Simulation summary

- Zr6In2N [P4/mmm], -1% uniaxial strain along [110]: PET-OMat-S (machine-learned potential) total energy per atom referenced to zero strain 0.749 meV/atom, uniaxial normal stress (compression negative) -1.240 GPa
- metacinnabar (HgS), uniaxial strain ∥ [111]: -1.2%: r²SCAN total energy per atom referenced to zero strain 0.704 meV/atom, uniaxial normal stress (compression negative) -0.710 GPa
- CdHg3Zn4Se8 [P3m1], +0.8% equibiaxial strain in (10-10): MACE-MPA-0 (machine-learned potential) total energy per atom referenced to zero strain 0.799 meV/atom, mean in-plane stress σ_∥ (positive = tensile) 0.591 GPa
- C10H4Cl5NO2S [P-1], uniaxial strain ∥ [001]: -2%: rVV10 total energy per atom referenced to zero strain 0.202 meV/atom, uniaxial normal stress (compression negative) -0.239 GPa
- Co4Pd [I4/mmm], -0.75% equibiaxial strain in (100): MEAM (force field) total energy per atom referenced to zero strain 1.619 meV/atom, mean in-plane stress σ_∥ (positive = tensile) -2.942 GPa
- moganite (SiO2) [C2/c], -1.6% biaxial strain in the (010) plane: non-SCC DFTB (tight binding) total energy per atom referenced to zero strain 1.094 meV/atom, mean in-plane stress σ_∥ (positive = tensile) -0.919 GPa
- SrIr2P2 [I4/mmm], uniaxial strain ∥ [110]: +3%: PET-MAD-S 1.6 (machine-learned potential) total energy per atom referenced to zero strain 10.44 meV/atom, uniaxial normal stress (compression negative) 5.373 GPa
- MgInSnSb [P4mm], uniaxially strained by +1.5% along [001], zero transverse strain: PBEsol total energy per atom referenced to zero strain 0.553 meV/atom, uniaxial normal stress (compression negative) 0.861 GPa
- Rh7Sn3 [C2/m], uniaxial strain ∥ [010]: -1.5%: MACE-MPA-0 (machine-learned potential) total energy per atom referenced to zero strain 1.489 meV/atom, uniaxial normal stress (compression negative) -1.985 GPa
- In6AlSb7 [R3m], uniaxially strained by +2% along [0001], zero transverse strain: PBEsol+D3 total energy per atom referenced to zero strain 3.578 meV/atom, uniaxial normal stress (compression negative) 1.685 GPa
- InSiTe3 [P-31m], +1% equibiaxial strain in (0001): rev-vdW-DF2 total energy per atom referenced to zero strain 1.613 meV/atom, mean in-plane stress σ_∥ (positive = tensile) 0.840 GPa
- rock salt BaS [Fm-3m], +0.8% equibiaxial strain in (111): mBEEF total energy per atom referenced to zero strain 0.808 meV/atom, mean in-plane stress σ_∥ (positive = tensile) 0.587 GPa
- InGa4AlP6 [Pmm2], +3% uniaxial strain along [001]: GFN1-xTB (tight binding) total energy per atom referenced to zero strain 4.428 meV/atom, uniaxial normal stress (compression negative) 2.140 GPa
- ordered Mg0.25Cd0.75Se [C2/m], uniaxial strain ∥ [100]: +3%: CHGNet 0.3.0 (machine-learned potential) total energy per atom referenced to zero strain 1.818 meV/atom, uniaxial normal stress (compression negative) 0.852 GPa
- TaV5Rh2 [P-4m2], -2% equibiaxial strain in (001): PET-OMAD-S (machine-learned potential) total energy per atom referenced to zero strain 15.51 meV/atom, mean in-plane stress σ_∥ (positive = tensile) -9.353 GPa
- montroydite (HgO) [Pnma], +0.75% uniaxial strain along [100]: r²SCAN+D3(BJ) total energy per atom referenced to zero strain 0.256 meV/atom, uniaxial normal stress (compression negative) 0.692 GPa
- Ga4Al4Sb5As3 [P3m1], -1.5% biaxial strain in the (11-20) plane: optPBE-vdW total energy per atom referenced to zero strain 4.284 meV/atom, mean in-plane stress σ_∥ (positive = tensile) -1.656 GPa
- In6N4PAs [P3m1], -2% equibiaxial strain in (0001): PET-OMAD-S (machine-learned potential) total energy per atom referenced to zero strain 7.589 meV/atom, mean in-plane stress σ_∥ (positive = tensile) -3.283 GPa
- H6InGaN2F6 [Cm], +1% equibiaxial strain in (001): r²SCAN total energy per atom referenced to zero strain 0.099 meV/atom, mean in-plane stress σ_∥ (positive = tensile) 0.609 GPa
- stannite Cu2CdSnS4 [I-42m], -1% uniaxial strain along [110]: AM05 total energy per atom referenced to zero strain 0.529 meV/atom, uniaxial normal stress (compression negative) -0.782 GPa
- BaRh3Zn2 [P6/mmm], -2.4% equibiaxial strain in (0001): PET-OMat-S (machine-learned potential) total energy per atom referenced to zero strain 12.61 meV/atom, mean in-plane stress σ_∥ (positive = tensile) -4.735 GPa
- NaLi3Au4Br8 [R-3m], +1.2% equibiaxial strain in (0001): PET-MAD-S 1.6 (machine-learned potential) total energy per atom referenced to zero strain 0.553 meV/atom, mean in-plane stress σ_∥ (positive = tensile) 0.259 GPa
- TaNbRuCo3 [R3m], +0.8% equibiaxial strain in (11-20): MACE-MPA-0 (machine-learned potential) total energy per atom referenced to zero strain 1.720 meV/atom, mean in-plane stress σ_∥ (positive = tensile) 2.512 GPa
- NiAg8In5 [Amm2], -1% equibiaxial strain in (001): PET-OMAD-S (machine-learned potential) total energy per atom referenced to zero strain 1.291 meV/atom, mean in-plane stress σ_∥ (positive = tensile) -1.195 GPa